Task: estimate the HSE06 with spin–orbit coupling result for Ba₂ZnBiSb (space group Cmc2₁).
Answer: undoped thermopower at room temperature with ∇T along c -384 μV K⁻¹, undoped thermopower at 600 K with ∇T along c -201 μV K⁻¹ and undoped thermopower at 900 K with ∇T along c -113 μV K⁻¹